Calculated properties

AlPO4 (0001) on SnO2 (101); r2SCAN+rVV10; interfacial work of separation 1.92 J m-2; minimum distance across the interface d_min 1.77 Å; interface dipole potential step ΔV 1.56 eV
Pt (100)/FeS2 (100); r2SCAN+rVV10 with HSE06 band edges (remark: this method failed a lab check: a barrier's change between two metals on one substrate); Schottky barrier Φn 0.649 eV; Schottky barrier Φp 1.59 eV